DFT results

crystal, space group, theory, volume [Å^3/atom]
W31N48, Amm2, DFT-r2SCAN, 10.9